First-principles data

Within HSE06, MgSbSe$_{2}$I (010) (C2/m) (d$_{slab}$ = 4.0 Å) is found to have a theoretical minimum direct energy gap of 2.925 eV.
KRhSe$_{2}$ (10$\bar{1}$0) (P$\bar{3}$m1) (d$_{slab}$ = 9.9 Å) was studied in HSE06, where its theoretical minimum direct energy gap equals 1.225 eV.
CdZn$_{4}$SeTe$_{4}$ (100) (Imm2) (d$_{slab}$ = 4.3 Å) was studied in HSEsol, where its theoretical minimum direct energy gap equals 3.088 eV.
In$_{5}$AsSb$_{4}$ (100) (I$\bar{4}$) (d$_{slab}$ = 15.2 Å) was studied in HSE06, where its theoretical minimum direct energy gap equals 1.083 eV.
Within GW (G0W0@r2SCAN), the (100) surface of GeO2 (Pnma) (9.7 Å film) is found to have a theoretical minimum direct energy gap of 5.970 eV. Experimentally, bulk GeO2 (rutile, P42/mnm) has a band gap of 4.68 eV.
A (111)-oriented slab of Fr$_{2}$PtI$_{6}$ (thickness: approx. 13 Å, indexing: ordered cell) was studied in mBEEF, where its theoretical minimum direct energy gap equals 1.243 eV.
Within HSE06, SrCa$_{4}$S$_{5}$ (010) (C2/m) (d$_{slab}$ = 8.1 Å) is found to have a theoretical minimum direct energy gap of 3.271 eV.
Within HISS, BaTlSb (10$\bar{1}$0) (P6$_{3}$mc) (d$_{slab}$ = 16.7 Å) is found to have a theoretical minimum direct energy gap of 0.872 eV.
wurtzite MgS (P63mc) was studied in GW (G0W0@r2SCAN), where its theoretical minimum direct energy gap equals 5.242 eV.
The (101) surface of ZnSe (zinc monoselenide) (P4$_{2}$/mnm) (d$_{slab}$ = 10.4 Å) was studied in HSEsol, where its theoretical minimum direct energy gap equals 2.868 eV. In experiments on bulk ZnSe (F-43m), the band gap is 2.58 eV (298 K).
Within HSE03, CdZn$_{4}$O$_{5}$ (100) (I$\bar{4}$) (d$_{slab}$ = 11.0 Å) is found to have a theoretical minimum direct energy gap of 1.931 eV.
RbAgC$_{2}$ (110) (P4/mmm) (d$_{slab}$ = 9.5 Å) was studied in PBEsol, where its theoretical minimum direct energy gap equals 2.460 eV.
Within HSE06, Ga$_{2}$PSb (110) (I$\bar{4}$2d) (d$_{slab}$ = 8.2 Å) is found to have a theoretical minimum direct energy gap of 1.991 eV.
Within HSE06, a (001)-oriented slab of ScAlN$_{2}$ (~8 Å thick ({100} of the parent cubic lattice), outermost Sc replaced by Y) is found to have a theoretical minimum direct energy gap of 0.259 eV.
Within HSE06, the (11-20) surface of KCdBiCl6 (P312) (13.8 Å film) is found to have a theoretical minimum direct energy gap of 4.706 eV.
SnGe (10$\bar{1}$0) (P6$_{3}$mc) (hydrogen-terminated film, 11.2 Å thick) was studied in PBEsol, where its theoretical minimum direct energy gap equals 0.412 eV.
Within HSE06, K$_{2}$YO$_{6}$I (110) (Fm$\bar{3}$m) (d$_{slab}$ = 5.8 Å) is found to have a theoretical minimum direct energy gap of 3.758 eV.
Within HISS, BaCuSbSe3 (P21/m) is found to have a theoretical minimum direct energy gap of 1.625 eV.
SrTeO$_{4}$ (strontium tellurate) (Pbcn) was studied in LDA, where its theoretical minimum direct energy gap equals 2.567 eV.
Within HISS+SOC, BaGaGeH (11$\bar{2}$0) (P3m1) (d$_{slab}$ = 4.3 Å) is found to have a theoretical minimum direct energy gap of 1.247 eV.
Within HISS, Y$_{5}$CN$_{4}$ (11$\bar{2}$0) (R$\bar{3}$m) (d$_{slab}$ = 3.4 Å) (remark: doubtful: the k-points may have missed a band edge, or a crossing of bands) is found to have a theoretical minimum direct energy gap of 0.642 eV.
Within HSE06, PbFCl-type BaFI is found to have a theoretical minimum direct energy gap of 4.910 eV.
A freestanding sheet of Sn$_{2}$GeS$_{2}$Se$_{4}$ (C2/m) (number of layers: 1) was studied in HISS, where its theoretical minimum direct energy gap equals 1.415 eV.
A (10$\bar{1}$0)-oriented slab of CaAuSb (with a thickness of about 8 Å) was studied in N12-SX, where its theoretical minimum direct energy gap equals 0.607 eV.